First-principles data

compound & space group & case & functional & remark & result \\
\hline
amorphous Ga-Zn-O with Ga:Zn = 1:1 & - & Zn atom (bonded to 4 O; 3.94 Å from the defect) at interstitial H (charge +1; as a hydroxyl; nearest metals Ga at 2.4 Å, Ga at 2.4 Å, Ga at 2.9 Å, Ga at 3.1 Å and Ga at 3.7 Å) & r²SCAN & such values missed their lab check; a learned potential made the glass & electric quadrupole interaction constant C_Q(⁶⁷Zn) 27.3 MHz; η$_Q$ 0.89 \\
oxidative addition reaction Ru(CO)$_4$ + CH$_4$ → RuH(CH$_3$)(CO)$_4$ in the gas phase & - & - & ωB97M-V//ωB97X-D3(BJ) & - & transmission coefficient κ (Eckart tunneling, highest TS, 100 °C) 2.2; transmission coefficient κ (Eckart tunneling, highest TS, 200 °C) 1.6; transmission coefficient κ (Eckart tunneling, highest TS, 300 °C) 1.4; transmission coefficient κ (Eckart tunneling, highest TS, 400 °C) 1.3 \\
amorphous InGaZnO4 of low density (5.24 g/cm³) & - & O atom (bonded to 2 Ga and 1 Zn; 2.69 Å from the defect) at an O vacancy holding one H (charge -1; as H on metal; the missing O was bonded to 1 In, 2 Ga and 1 Zn; nearest metals Zn at 1.6 Å, In at 2.0 Å, Ga at 2.3 Å, In at 3.2 Å and Ga at 3.4 Å) & r²SCAN & not checked against measurements; a learned potential made the glass; it may ionize in a larger cell; metals trap two of the electrons, and in HSE06 such forms are almost never as stable as charge +1; without the cell's charged background, about 0.2 eV higher per unit of positive charge; with the core hole its sign may differ & O 1s BE shift (initial state only) vs. mean O BE of the defect-free film -0.10 eV; initial-state O 1s core-level binding energy shift relative to the same atom in the defect-free structure -0.02 eV \\
amorphous HfO$_2$ with 6.7 OH/nm² & - & dicarbonyl(cyclopentadienyl)(ethyl)ruthenium adsorbed, surface cell area 1.19 nm², p = 10 Pa & transition-state theory on optB88-vdW//r2SCAN+rVV10 & not checked against measurements; one patch of a glass that a learned potential made & log₁₀ of the equilibrium fractional surface coverage of the undissociated molecule at 250 °C, reactions excluded -4.1 \\
gas-phase ion-pair formation e⁻ + InF3(NCMe) → InF2(NCMe)⁺ + F⁻ + e⁻ & - & NCMe: acetonitrile & r2SCAN-D4//ωB97X-D3(BJ) & not checked against measurements & 0 K thermochemical limit for the reaction 8.61 eV \\
bare β-Ga2O3(010) & - & Cl atom (in ClMoO2; bonded to Mo, and to Ga of the surface) of the adsorbed product of the step MoO2Cl2 → MoO2Cl* + Cl*, coverage 0.73 per nm² & HSE06 ΔSCF on r2SCAN+rVV10 geometries & not checked against measurements; the surface is metastable, as it has a lower form; the product may have lower forms & Cl 2p3/2 core-electron binding energy shift (ΔCEBE) relative to Cl bound to Mo in an isolated MoO$_2$Cl$_2$ molecule -1.41 eV \\
zinc-blende InSb & F-43m & S on Sb's site & r2SCAN+rVV10 with HSE06 band edges + a hydrogenic model with r2SCAN's band mass & an unsure finite-size correction; spin-orbit coupling matters here, and is left out; this method missed its lab check & donor level (+/0) above E$_v$ 0.36 eV; donor level (+/0) below E$_c$ 0.00 eV \\
amorphous In-Ga-Zn oxide (In:Ga:Zn = 4:1:1) & - & O atom (bonded to 3 In and 1 Ga; 3.22 Å from the defect) at interstitial H (charge -1; as a hydroxyl; nearest metals In at 2.3 Å, Zn at 2.4 Å, In at 2.5 Å, Zn at 2.5 Å and In at 2.7 Å) & r²SCAN & not checked against measurements; a learned potential made the glass; it may ionize in a larger cell; metals trap two of the electrons, and in HSE06 such forms are almost never as stable as charge +1; without the cell's charged background, about 0.2 eV higher per unit of positive charge; with the core hole its sign may differ & O 1s BE shift (initial state only) vs. mean O BE of the defect-free film -0.06 eV; initial-state O 1s core-level binding energy shift relative to the same atom in the defect-free structure -0.12 eV \\
amorphous SiO2 with 4.1 OH per nm² & - & reaction O-H* + HfCpCl3 → O-HfCl3* + CpH (HfCpCl3 = trichloro(cyclopentadienyl)hafnium) at a full inhibitor layer of acetic acid (bound by AcOH + OH* → C2H3O2* + H2O; 3.4 per nm²), 1.45 nm² cell & r2SCAN+rVV10 & not checked against measurements; one patch of a glass that a learned potential made; the slab has a lower form & transition-state level, with the zero of energy at the separated reactants 1.46 eV; activation energy E$_a$ referenced to the adsorbed state 2.38 eV; ΔE$_{TS}$, inhibited minus uninhibited surface, each at its best site 1.48 eV; reaction energy with the products still adsorbed, referenced to the separated reactants -0.61 eV; ΔE$_{rxn}$ (separated reactants → separated products) 0.08 eV \\
pristine TiN(100) & - & surface Ti atom (bonded to 5 N, and to F of the adsorbate; 0.2 Å above the adsorbate-free surface's top heavy atom) beside the adsorbed product of the step MoF6 → MoF5* + F*, coverage 0.86 × 10¹⁴ cm⁻² & r2SCAN ΔSCF on r2SCAN+rVV10 geometries & its lab check passed, but had no case like this; the program warned about the relaxation's electronic state; may be in another magnetic state; the product may have lower forms & Ti 2p3/2 XPS shift due to initial-state effects, measured from the substrate's own peak 0.83 eV \\
dissociation of an isolated TiCl$_3$I molecule into TiCl$_2$I and Cl⁻ upon capture of a free electron & - & - & r2SCAN-D4//ωB97X-D3(BJ) & not checked against measurements & 0 K thermochemical limit for the reaction 0.59 eV \\
gallium-doped wurtzite Zn$_{0.67}$Mg$_{0.33}$O (12.5% of the cation sites) with 6.25% compensating cation vacancies & - & 0 GPa, Zn$_{23}$Mg$_{16}$Ga$_6$O$_{48}$ quasirandom supercell, single configuration & HSE06 & the same calculation in r2SCAN+rVV10 missed its lab check & ε$_∞$ perpendicular to c 3.21; ε$_∞$ parallel to c 3.26 \\
gaseous SiBr2 & - & name: dibromosilylene & ωB97M-V//ωB97X-D3(BJ) & - & Br(4p) character of the hole left by vertical ionisation 47 %; Si(3s) character of the hole left by vertical ionisation 28 %; Si(3p) character of the hole left by vertical ionisation 22 %; r$_{rms}$ of the orbital vacated on vertical ionisation 2.0 Å \\
gas-phase reaction Ga(OtBu)3 + H2O → Ga(OH)(OtBu)2 + tBuOH & - & - & transition-state theory on ωB97M-V//PBE0-D3(BJ) & not checked against measurements; the saddle lies below the separated products; the reactants first form a complex; the barrier from the reactants' complex may be much higher & log10 of the pseudo-first-order rate constant in s⁻¹ at 100 Pa of co-reactant and 200 °C 6.0; log10 of the pseudo-first-order rate constant in s⁻¹ at 100 Pa of co-reactant and 300 °C 5.4; log10 of the pseudo-first-order rate constant in s⁻¹ at 100 Pa of co-reactant and 400 °C 5.0 \\
one O$_2$ molecule on free-standing single-layer graphene with one N-substituted nanopore (six C atoms of one ring removed, 6 edge C → N) & - & dissociated and chemisorbed & r2SCAN+rVV10 & one such state, which may not be the lowest & total magnetization 0.00 μB \\
wurtzite GaN containing 16.7 at.% lutetium relative to total cations & - & (0001) thin film under +2% biaxial strain, one quasirandom Ga$_{40}$Lu$_8$N$_{48}$ supercell & PBEsol & not checked against measurements & piezoelectrically stiffened longitudinal sound velocity along the c axis 6.31 km/s \\